Pt10FeNi (No. 10)
functional: r²SCAN
remark: not the ground state; doubtful
magnetic moment: 0.55 μB per atom

CuSbF6 (No. 225)
functional: SCAN
magnetic moment: 0.01 μB per atom